Computed values

According to DFT-r2SCAN, a (10-13) slab of MoRu3 (space group P63/mmc) has a work function of 4.42 eV.

According to r2SCAN+rVV10, a neutral B vacancy in Sb(BF4)F4 (space group P21/c) has a change of the net moment by a vacancy of 1 μB.